{"compound": "scrutinyite (PbO₂)", "system": "point defect Sc_Pb, substitution level 1/8", "method": "LDA", "remark": "doubtful: it includes the strain energy of another functional's geometry", "energy of substitution [eV]": -5.2}
{"compound": "Sc₄InAlN₆", "space_group": "No. 25", "system": "point defect Sb_N (site 1 of 6), substitution level 1/24", "method": "r2SCAN", "energy of substitution [eV]": 7.5}